DFT results

1. V₃Fe (space group Pm-3n): r²SCAN total magnetic moment per atom 0.00 Bohr magnetons per atom
2. Ca₂Cu₂HfS₅ (space group C2/m): PBE0, of the electrons alone, at long wavelengths Δn 0.197, refractive index (RI) 2.518
3. Sr₃Nd₂Sn₄ (space group P2₁/c): r²SCAN volume 34.0 A^3/atom
4. Ba₄TiSn₃Si₁₂O₃₆(10-14) (space group P312): r²SCAN (remark: may be polar) specific surface energy 1.37 J/m²
5. Ag₂MgSiTeS₃(001) (space group Cm): r²SCAN (remark: may be polar) specific surface energy 0.88 J/m²
6. Si₃Te₄ (space group R-3m): r2SCAN+D4 shear modulus G 15 GPa, E-modulus 40 GPa
7. Sn₄TeS₃ (space group Pm): strained cells' stresses (r2SCAN+rVV10) P-wave modulus (AMSET input) 58 GPa
8. Hf₆N₅ (space group C2/m): PBEsol ΔEf -1.74 eV atom⁻¹
9. yavapaiite-type BaGe(PO₄)₂(11-2) (space group C2/m): r²SCAN VBM depth below vacuum 7.56 eV
10. ZnTeO4 (space group P2/c): HSE06 computed band gap 2.73 eV
11. LaVN₃ (space group P1): AMSET without the carriers' screening of phonons (r2SCAN's bands fitted to HSE06's, with spin-orbit coupling) AMSET-calculated electron mobility μe at 900 K 2 cm²/Vs, maximum n-type power factor at 900 K (AMSET) 7.2 μW/(cm K²), AMSET thermopower at n = 10¹⁹ cm⁻³ and T = 900 K -534 μV K⁻¹, ZT at optimal n-type doping (T = 900 K, assumed κL) 0.50, second-best-axis μn at 900 K computed with AMSET 2 cm²/Vs, polar optical phonon scattering rate of electrons in the pure crystal at 900 K 367.5 per ps
12. Mn₃Co₄Al(104) (space group I4/mmm): r²SCAN vacuum work function 4.26 eV
13. ScIrGe(20-21) (space group P-62m): r²SCAN vacuum work function 4.16 eV
14. La2CoIrO6 (space group P21/c), (11-3) surface: r²SCAN specific surface energy 1.31 J/m²
15. Mg2NF (space group I41/amd): optB86b-vdW total magnetic moment per atom 0.00 Bohr magnetons per atom
16. YGe3 (space group Cmcm), (021) surface: r²SCAN specific surface energy 0.86 J/m²